Computed values

crystal & symmetry & experimental value & theory & result \\
\hline
Ca$_{3}$HfBi$_{5}$ & P6$_{3}$/mcm & - & r²SCAN+rVV10 & volumetric mass density 8.59 g/cm^3; cohesive energy 3.55 eV per atom; DOS(E$_{F}$) 0.519 per eV per atom \\
Sb$_{2}$O$_{3}$ & Cc & Sb2O3 (phase not stated): density 5.76 g/cm³, cohesive energy 4.0547 eV per atom (0 K) & r²SCAN+rVV10 & volumetric mass density 5.95 g/cm^3; E$_{compound}$ − E$_{competing}$ phases 19 meV per atom; cohesive energy 4.26 eV per atom \\
Na$_{2}$Tl$_{2}$SiO$_{4}$ & I-42m & - & r2SCAN meta-GGA & volumetric mass density 5.38 g/cm^3; cohesive energy 4.33 eV per atom \\
LuRh2In & Fm-3m & - & r²SCAN+rVV10 & volumetric mass density 12.04 g/cm^3; E$_{compound}$ − E$_{competing}$ phases 8 meV per atom; cohesive energy 5.61 eV per atom; DOS(E$_{F}$) 0.20 per eV per atom \\
Na$_{5}$VS$_{4}$Cl$_{2}$ & Amm2 & - & r²SCAN+rVV10 & volumetric mass density 2.11 g/cm^3; E$_{compound}$ − E$_{competing}$ phases 54 meV per atom; cohesive energy 3.62 eV per atom \\
GeTe & Pnma & GeTe (R3m): density 6.2 g/cm³ & r²SCAN+D4 & volumetric mass density 5.79 g/cm^3; E$_{compound}$ − E$_{competing}$ phases 47 meV per atom \\
BaTe$_{2}$O$_{6}$ & P312 & - & r²SCAN+rVV10 & volumetric mass density 5.43 g/cm^3; E$_{compound}$ − E$_{competing}$ phases 139 meV per atom; cohesive energy 4.32 eV per atom \\
LiIr2Sb & Fm-3m & - & r2SCAN meta-GGA & volumetric mass density 14.61 g/cm^3; E$_{compound}$ − E$_{competing}$ phases 97 meV per atom; cohesive energy 4.86 eV per atom; DOS(E$_{F}$) 0.48 per eV per atom \\
CsRuPt$_{3}$P$_{2}$ & I4/mmm & - & r2SCAN meta-GGA & volumetric mass density 10.12 g/cm^3; E$_{compound}$ − E$_{competing}$ phases 74 meV per atom; cohesive energy 4.92 eV per atom; DOS(E$_{F}$) 0.56 per eV per atom \\
BaRuP & P4/nmm & - & optB86b-vdW & volumetric mass density 5.64 g/cm^3; E$_{compound}$ − E$_{competing}$ phases -5 meV per atom; DOS(E$_{F}$) 0.68 per eV per atom \\
Bi$_{2}$S$_{3}$ & P-3m1 & Bi2S3 (orthorhombic, Pnma): density 6.78 g/cm³ (298 K) & r²SCAN+D4 & volumetric mass density 6.40 g/cm^3; E$_{compound}$ − E$_{competing}$ phases 33 meV per atom \\
NaOH·H$_{2}$O & Pc & NaOH(H2O) (Pbca): density 1710 kg/m³ & rev-vdW-DF2 & volumetric mass density 1.86 g/cm^3; E$_{compound}$ − E$_{competing}$ phases 12 meV per atom \\
SrAc$_{2}$Te$_{7}$ & Cmmm & - & r²SCAN+rVV10 & volumetric mass density 6.75 g/cm^3; E$_{compound}$ − E$_{competing}$ phases 63 meV per atom; cohesive energy 4.07 eV per atom; DOS(E$_{F}$) 0.18 per eV per atom \\
CdI2 & Pnma & CdI2 (phase not stated): cohesive energy 1.77 eV per atom; CdI2 (α): density 5.67 g/cm³ & r²SCAN+rVV10 & volumetric mass density 5.64 g/cm^3; cohesive energy 2.09 eV per atom \\
SrPdN & P4/mmm & - & r2SCAN meta-GGA & volumetric mass density 6.09 g/cm^3; DOS(E$_{F}$) 0.435 per eV per atom \\
Ca$_{2}$Cu$_{2}$Br & P6$_{3}$/mmc & - & r²SCAN+rVV10 & volumetric mass density 4.05 g/cm^3; E$_{compound}$ − E$_{competing}$ phases -7 meV per atom; cohesive energy 3.59 eV per atom; DOS(E$_{F}$) 0.38 per eV per atom \\